Computed values

Boltzmann equation in r2SCAN predicts that RbTe2O6 (C2/m) (temperature: 300) has a mean width of the phonons, as a share of their frequency, in r2SCAN at 300 K of 3.0 % and a share of the lattice thermal conductivity that is tunnelling between modes at 300 K by the Boltzmann equation in r2SCAN of 43.14 %. Boltzmann equation in r2SCAN predicts that Ag₅KSi₃O₉ (P2₁2₁2₁) (temperature: 300) has a mean width of the phonons, as a share of their frequency, in r2SCAN at 300 K of 11.2 %. Boltzmann equation in r2SCAN gives Pt₃Os₉CaSr₂Sb₃₆ (P-3) (temperature: 300) a mean width of the phonons, as a share of their frequency, in r2SCAN at 300 K of 3.0 %. Boltzmann equation in r2SCAN predicts that Sn₄O₇ (tin oxide) (P2/m) (temperature: 300) has a mean width of the phonons, as a share of their frequency, in r2SCAN at 300 K of 0.9 %.